Compound & Space group & Case & Functional & Lattice constant a [Å] & c-axis length [Å] & ρ [g/cc] & Average nearest-neighbor distance [Å] & Minimum distance from Zn to its nearest neighbors [Å] & Distance from zinc to the furthest atom in its first coordination sphere [Å] \\
\hline
ordered ZnGa$_{0.5}$Al$_{1.5}$O$_{4}$ & No. 166 & (0001)-plane biaxial strain: +2.4% & r2SCAN & 5.874 & 14.02 & 4.869 & 1.944 & 1.967 & 1.985 \\